formula	symmetry	functional	unit-cell parameter a [angstrom]	b-axis length [angstrom]	cell length c [angstrom]	density ρ [g/cm^3]	average nearest-neighbor distance [angstrom]	mean Pd–neighbor distance (12 nearest neighbors) [angstrom]
FeCo2Pd2	Cm	PBEsol	4.571	2.632	10.56	10.23	2.484	2.628